Computed values

Task: estimate the r2SCAN meta-GGA result for He at an interstitial site in ZnMoN2 [P63mc].
Answer: binding energy of one added He atom -2.05 eV, volume that one added He atom takes up 3.4 Å³ and change of the cell's net moment with one He atom added 0.00 μB